Simulation summary

With HSE06 on r2SCAN+rVV10 geometries, we obtain for a (111) superlattice of perovskite BaTiO3 and BaSnO3 (1 and 1 cation planes in turn, stress-free, space group Fm-3m) (remark: not checked against measurements) a computed electronic band gap of 4.57 eV.
Calculations on Zn/Ti co-doped rocksalt Al0.67Sc0.33N with 2.08% Zn and 2.08% Ti on the cation sites (zero pressure, one Al30Sc16TiZnN48 SQS) with HSE06 on r2SCAN+rVV10 geometries (remark: this method missed its lab check) yield a computed electronic band gap (counting any defect levels) of 2.24 eV.
With HSE06 on r2SCAN+rVV10 geometries, we obtain for wurtzite-type GaN with strontium substituted on 12.5% and zirconium on 12.5% of the cation sites (zero pressure, one Ga36Sr6Zr6N48 SQS) (remark: this method missed its lab check) a computed electronic band gap (counting any defect levels) of 1.98 eV.
Calculations on polar orthorhombic ZrO2 (space group Pca2₁) (pinned to the (011) surface mesh of the polar phase at -3% biaxial strain, own lowest-energy film orientation) with LDA (remark: not checked against measurements) yield a computed electronic band gap of 3.91 eV.
Calculations on gallium-doped Hf0.5Zr0.5O2 in the polar Pca2_1 phase, Ga on 12.5% of cation sites with compensating V_O on 3.12% of O sites (uniform cation-plane-crossing switching path through Pbcm (oxygen crosses), (111) film, ε_biax = +2%, one quasirandom Hf14Zr14Ga4O62 cell) with HSE06 on r2SCAN+rVV10 geometries (remark: the polar phase is strongly distorted; includes an atom's hop to another site) yield a computed electronic band gap (at the transition state) of 5.14 eV.
With HSE06 on r2SCAN+rVV10 geometries, we obtain for polar orthorhombic (Pca21) Hf0.5Zr0.5O2 with Ge on 6.25% of the cation sites and Ti on 6.25% of the cation sites (stress-free, one quasi-random Hf14Zr14Ge2Ti2O64 cell, lowest unconstrained path found for polarization reversal in 32 formula units) (remark: the saddle is unconfirmed) a computed electronic band gap (at the transition state) of 4.84 eV.
Calculations on Li/Ta co-doped rocksalt GaN with 12.5% Li and 12.5% Ta on the cation sites (zero pressure, one Ga36Li6Ta6N48 SQS) with LDA (remark: the same calculation in HSE06 missed its lab check) yield a computed electronic band gap (counting any defect levels) of 1.60 eV.
With HSE06 on r2SCAN+rVV10 geometries, we obtain for lutetium-doped ZrO2 in the polar Pca2_1 phase, Lu on 6.25% of cation sites with compensating V_O on 1.56% of O sites (uniform cation-plane-crossing switching path through Pbcm (oxygen crosses), (001) film, ε_biax = -2%, one quasirandom Zr30Lu2O63 cell) a computed electronic band gap (at the transition state) of 4.44 eV.
With HSE06 on r2SCAN+rVV10 geometries, we obtain for Sc,H-codoped t-HfO2 (P42/nmc) with 6.25% Sc on the cation sublattice and 3.12% H on the anion sublattice (zero pressure, one Hf30Sc2O62H2 SQS) (remark: not checked against measurements) a computed electronic band gap (counting any defect levels) of 6.01 eV.
Calculations on rock salt ZnO with Na on 16.7% of the cation sites and Ga on 16.7% of the cation sites (stress-free, one quasi-random Zn32Na8Ga8O48 cell) with HSE06 on r2SCAN+rVV10 geometries (remark: this method missed its lab check) yield a computed electronic band gap (counting any defect levels) of 2.94 eV.
Calculations on cation-codoped polar orthorhombic ZrO2 containing Sc (6.25% of cation sites) and W (3.12% of cation sites) (zero stress, one Zr29Sc2WO64 SQS supercell, coherent switching, oxygen moving across the cation planes, Pbcm pathway) with HSE06 on r2SCAN+rVV10 geometries yield a computed electronic band gap (at the transition state) of 3.95 eV.
Calculations on wurtzite-type AlN with zinc substituted on 16.7% and titanium on 16.7% of the cation sites ((0001) film, -1% biaxial strain, Al32Zn8Ti8N48 SQS cell, homogeneous polarization switching via the h-BN-like structure) with HSE06 on r2SCAN+rVV10 geometries yield a computed electronic band gap (at the transition state) of 1.64 eV.
Calculations on 1 B_Mg + 1 N_O in 16-formula-unit rock-salt MgO (energetically most favorable arrangement found, stress-free monoclinic cell (Cm)) with DD-PBE0 on r2SCAN+rVV10 geometries (remark: not checked against measurements) yield a computed electronic band gap of 7.09 eV.
Calculations on wurtzite-type AlN with zinc substituted on 16.7% and hafnium on 16.7% of the cation sites ((0001) film, equibiaxial strain -2%, one SQS realization (Al32Zn8Hf8N48), lowest unconstrained path found for polarization switching in 48 f.u.) with HSE06 on r2SCAN+rVV10 geometries yield a computed electronic band gap (at the transition state) of 2.87 eV.
Calculations on polar orthorhombic (Pca21) Hf0.25Zr0.75O2 with La on 6.25% of the cation sites and compensating vacancies on 1.56% of the O sites (stress-free, one quasi-random Zr23Hf7La2O63 cell) with HSE06 on r2SCAN+rVV10 geometries (remark: not checked against measurements) yield a computed electronic band gap (counting any defect levels) of 5.00 eV.
Calculations on wurtzite-type AlN with magnesium substituted on 16.7% and silicon on 16.7% of the cation sites ((0001) film, equibiaxial strain +1%, one SQS realization (Al32Mg8Si8N48), lowest unconstrained path found for polarization switching in 48 f.u.) with HSE06 on r2SCAN+rVV10 geometries yield a computed electronic band gap (at the transition state) of 4.15 eV.